First-principles data

Calculations on Sb incorporated on the Te sublattice (Sb_{Te}) in a sheet of TaWS3Te (site fraction 1/6) with r2SCAN (remark: doubtful) yield a workfunction of 5.8 eV.

With PBEsol, we obtain for the (100) surface of CuNiO2 in C2/m (12.1 Å film) a workfunction of 4.8 eV.

Calculations on Pt2Pd4In(100) in #12 (thickness t = 8.6 Å) with WC yield a workfunction of 4.9 eV.

Calculations on a (11-20) film of PtAu3 (~7 Å thick ({110} of the parent cubic lattice), outermost Au replaced by Pd) with vdW-DF3-opt1 yield a workfunction of 5.0 eV.

Calculations on HfNiSi2(100) in #129 (thickness t = 11.0 Å) with r²SCAN+rVV10 yield a workfunction of 4.5 eV.

With HSE06, we obtain for Ta5Mo3(010) in #12 (thickness t = 4.8 Å) a workfunction of 3.6 eV.

Calculations on NiAl6(11-20) in #148 (thickness t = 11.0 Å) with r²SCAN+rVV10 yield a workfunction of 4.1 eV.

Calculations on the (11-20) surface of InSnSb in P63mc (6.4 Å film) with SOGGA yield a workfunction of 3.9 eV.